Computed values

Q: What does rev-vdW-DF2 give for an ordered monolayer of the phosphonic acid C12H11O3P (R-PO(OH)2 → RPO3H* + ½ H2, R = biphenyl-4-yl) on clean Au(111) single-crystal surface (3.43 molecules per nm², 1 per cell) (remark: without the herringbone reconstruction)?
A: The average number of bonds anchoring the adsorbate to the surface is 2 per molecule and the mean bonding distance between oxygen in the molecule and gold in the surface is 2.27 Å.

Q: What does rev-vdW-DF2 give for an ordered monolayer of the carboxylic acid C3H6O2 (R-COOH → RCOO* + ½ H2, R = ethyl) on clean Ta(110) single-crystal surface (3.72 molecules per nm², 2 per cell) (remark: a carboxylate has bent over, and binds through its carbon too)?
A: The average number of bonds anchoring the adsorbate to the surface is 7.5 per molecule, the mean bonding distance between oxygen in the molecule and tantalum in the surface is 2.17 Å and the mean bonding distance between carbon in the molecule and tantalum in the surface is 2.55 Å.

Q: What does rev-vdW-DF2 give for an ordered monolayer of the alkyne C8H6 (R-C≡CH → RCC* + ½ H2, R = phenyl) on bare Co(0001) (3.81 molecules per nm², 2 per cell)?
A: The average number of bonds anchoring the adsorbate to the surface is 6 per molecule and the mean bonding distance between carbon in the molecule and cobalt in the surface is 2.00 Å.

Q: What does rev-vdW-DF2 give for an ordered monolayer of the carboxylic acid C8H8O2 (R-COOH → RCOO* + ½ H2, R = benzyl) on clean Pt(111) single-crystal surface (4.28 molecules per nm², 2 per cell)?
A: The average number of bonds anchoring the adsorbate to the surface is 2 per molecule and the mean bonding distance between oxygen in the molecule and platinum in the surface is 2.11 Å.

Q: What does rev-vdW-DF2 give for an ordered monolayer of the phosphonic acid C6H2F5O3P (R-PO(OH)2 → RPO3H* + ½ H2, R = pentafluorophenyl) on clean Ag(111) single-crystal surface (2.78 molecules per nm², 1 per cell)?
A: The average number of bonds anchoring the adsorbate to the surface is 3 per molecule and the mean bonding distance between oxygen in the molecule and silver in the surface is 2.41 Å.

Task: estimate the rev-vdW-DF2 result for an ordered monolayer of C6H6O (R-OH → RO* + ½ H2, R = phenyl) on clean Ni(111) single-crystal surface (4.81 molecules per nm², 2 per cell).
Answer: average number of bonds anchoring the adsorbate to the surface 3 per molecule and mean bonding distance between oxygen in the molecule and nickel in the surface 2.00 Å

Q: What does rev-vdW-DF2 give for an ordered monolayer of the carboxylic acid C9H18O2 (R-COOH → RCOO* + ½ H2, R = octyl) on bare W(110) (4.72 molecules per nm², 1 per cell) (remark: a carboxylate has bent over, and binds through its carbon too)?
A: The average number of bonds anchoring the adsorbate to the surface is 6 per molecule and the mean bonding distance between carbon in the molecule and tungsten in the surface is 2.46 Å.

Q: What does rev-vdW-DF2 give for an ordered monolayer of the phosphonic acid C2H7O3P (R-PO(OH)2 → RPO3H* + ½ H2, R = ethyl) on clean Cu(111) single-crystal surface (5.21 molecules per nm², 2 per cell)?
A: The average number of bonds anchoring the adsorbate to the surface is 2.5 per molecule.